DFT (r2SCAN) predicts that Ag3 Al4 Ca2 Ga1 (P-4m2) has a real part of the dielectric constant at a wavelength of 633 nm of -3.0 and an ε<sub>2</sub> at 633 nm of 15.
DFT (r2SCAN) gives VNi6Pd (P4/mmm) a real part of the dielectric constant at a wavelength of 633 nm of -19 and an ε<sub>2</sub> at 633 nm of 34.